{"compound": "a-InGaZnO4 (low density, 5.53 g/cc)", "system": "O vacancy (charge +1; the missing O was bonded to 2 In and 1 Ga; nearest metals Ga at 1.3 Å, In at 1.9 Å, In at 2.7 Å, Ga at 3.3 Å and Zn at 3.6 Å)", "method": "LAK on r2SCAN geometries", "remark": "not checked against measurements; a learned potential made the glass; this form is never the stable one in HSE06", "standard deviation of the whole ESR pattern from In, Ga and H hyperfine splittings [mT]": 186.6, "standard deviation of the whole ESR pattern from In, Ga and H hyperfine splittings (without the nucleus that adds most) [mT]": 37.5, "participation ratio of the spin (as a share of a cell of about 170 atoms)": 0.055}